ScTi$_4$N$_5$ (I4/m, #87), spin-orbit: if heavy by isotropic Eliashberg theory in r²SCAN => superconducting temperature by isotropic Eliashberg theory in r2SCAN, with any correction for spin-orbit coupling 9.7 K